Calculated properties

Ag2In3 in C2/m, (100) surface, 13.5 Å film | r2SCAN+rVV10 | work function 4.12 eV
(110)-oriented intermetallic Ti2CoCu surface in #99, 6.4 Å thick layer | DFT (r2SCAN) | mean distance to the nearest neighbour 2.464 Å | distance between the film's outermost nuclei 4.348 Å | shortest distance between two atoms 2.373 Å
Hg6SSe5 in #8, neutral Hg monovacancy (VHg) (site 2 of 6), supercell size: 24 atoms, reference: pure elements | hybrid DFT (HSE06) (remark: doubtful: it includes the strain energy of another functional's geometry) | defect formation energy 2.34 eV
Cs2AsF5 in I4mm, (100) surface, 16.5 Å film | DFT (PBEsol) | electron affinity 1.72 eV
molybdenum rhenium sulfide (MoReS4) in #6, two-dimensional crystal, 1 layer thick | r2SCAN+D3(BJ)-ATM | ionization potential 4.90 eV
iron aluminum silicide (Fe3Al2Si3) in #2, Ta substituting for Al (TaAl) (13-fold site), sublattice concentration 1/8 | SCAN+rVV10 (remark: doubtful: it includes the strain energy of another functional's geometry) | substitution energy 1.43 eV
CuMn2GeO6 in #146 | PET-OMat-S (machine-learned potential) | volume 10.5 Å³ per atom
gallium germanide (Ga5Ge) in #65, (010) facet, 11.9 Å thick layer | DFT (r2SCAN) | mean distance to the nearest neighbour 2.761 Å | distance between the film's outermost nuclei 10.14 Å | shortest distance between two atoms 2.740 Å